First-principles data

Q: What does r2SCAN give for hexagonal ZnO (P63mc) with Ti substituting for 6.25% of the Zn atoms (2.6×10²¹ cm⁻³) (neutral dopant superlattice, lattice fixed at the undoped r2SCAN value, Cs site, without SOC) (remark: not checked against measurements; another form is close in energy, and other methods may prefer it)?
A: The mean energy of the lowest majority-spin Ti d level in the conduction band above the valence band edge is 2.68 eV, the Ed,min − EV for the lowest majority-spin Ti d level in the conduction band is 2.52 eV, the upper band edge of the lowest majority-channel Ti d state in the conduction band relative to the VBM is 2.83 eV, the occupied fraction of the lowest Ti d-derived majority-spin level inside the conduction band is 100 % and the titanium share of the lowest majority-spin Ti d band in the conduction band is 82 %.